DFT results

With GGA-PBEsol, we obtain for V_S (q = 0) (next to 2 Pb, 3 Rb and 1 Th) in monoclinic Rb2ThPbS4 (rubidium thorium lead sulfide) (P2/m) (32-atom simulation cell) a theoretical widest gap near the Fermi level of 1.354 eV and a theoretical gap between filled and empty levels of 0.483 eV.
With r²SCAN, we obtain for B_C (site 4 of 6) in trigonal Zr2Ta2AlC3 (zirconium tantalum aluminum carbide) (P3m1) (on 1 of 24 sublattice sites) a lattice constant a of 3.223 Å, a lattice constant c of 24.81 Å, a mean distance from the doped site to its 6 nearest neighbours of 2.291 Å and a change in volume per atom of 0.321 %.
With r²SCAN, we obtain for Cu_i (q = 0) in orthorhombic K2CuPbN6O12 (Fmmm) (44-atom cell, chemical potentials of the pure elements) (remark: doubtful: this method may have relaxed the cell to another structure than the given one) a formation energy of 1.70 eV.
With PBEsol+DMFT, we obtain for orthorhombic BaVO2H (Pmmm) a largest lasting moment of a d shell in the paramagnet of 1.840 μB and a largest instantaneous moment of a d shell of 2.191 μB.